DFT results

v2-sregTM run on trigonal Si1 Te3 Y1 (P-31m), sheet, 1-layer-thick film finished: E_vac − E_VBM = 5.85 eV
PBEsol run on monoclinic indium tin iodide InSnI3(110) slab (C2/m), film 8.6 angstroms in thickness finished: electron affinity χ = 3.57 eV
r²SCAN run on Fe2Zr3Si4, (010) film, about 8 Å thick (on the ordered crystal's own axes), with Co for the outermost Fe finished: net magnetization = 0.33 μB per atom
PBEsol run on tetragonal beryllium silver tin sulfide BeAg2SnS4 (I-42m) (remark: without LO-TO splitting) finished: highest phonon wavenumber at q = 0 (without LO–TO splitting) = 555 cm-1
PBEsol run on monoclinic scandium indium gallium nitride Sc2In3Ga3N8 (Cm), neutral V_Ga (site 3 of 3), 32-atom supercell (remark: doubtful: the cell, or its vacuum, may be too small for this result) finished: total magnetization of the cell = 1 μ_B, largest local spin magnetic moment μ_spin = 0.317 μ_B
HSE06 run on Y5PtZn4 (P4/mmm), (110) surface, 7.5 Å film finished: electronic density of states near the Fermi level (within about 0.2 eV) = 0.724 states/eV per atom
r²SCAN run on tetragonal calcium lanthanum selenide CaLa2Se4 (I-42d), I_Se, site fraction 1/16 finished: substitution energy E_sub = 1.89 eV
r²SCAN run on orthorhombic CrRu3 intermetallic (Imm2), (100) slab, film 6.7 angstroms in thickness (remark: doubtful: the cells may be in different spin or electronic states, so their differences needn't come from the stated change) finished: electronic density of states near the Fermi level (within about 0.2 eV) = 1.007 states/eV per atom
r²SCAN run on monoclinic N1 Nb1 O1 (C2/m) finished: electron effective mass = 1.08 m0
HSE06+D3(BJ) run on InSbSSe2 (P3m1) finished: computed bandgap energy = 0.85 eV
HSE06 run on orthorhombic RuAgSn4 intermetallic (Fmmm) finished: electronic density of states near the Fermi level (within about 0.4 eV) = 0.300 states/eV per atom
r²SCAN run on monoclinic indium niobium oxide InNbO4 (P2/c), Er_Nb, site fraction 1/4 (remark: doubtful: it includes the strain energy of another functional's geometry) finished: substitution energy E_sub = 3.30 eV
PET-OMat-S (machine-learned potential) run on tetragonal gadolinium bismuth oxide Gd2BiO2(100) slab (I4/mmm), film 3.9 angstroms in thickness finished: γ_surf = 0.72 J m-2
PET-OMat-S (machine-learned potential) run on monoclinic niobium vanadium boride NbV7B8 (C2) finished: B0 = 262 GPa
vdW-DF2 run on Ga6AlP6As (R3m), neutral P-on-Ga antisite (site 5 of 6), 42-atom cell, from the pure elements (remark: doubtful: it includes the strain energy of another functional's geometry) finished: E_form = 2.78 eV
r²SCAN run on tetragonal V2Pt9Au intermetallic (P4/mmm) finished: electronic density of states near the Fermi level (within about 0.4 eV) = 0.866 states/eV per atom, spin polarisation of the electronic states near the Fermi level = 30.45 %, largest local spin magnetic moment μ_spin = 1.269 μ_B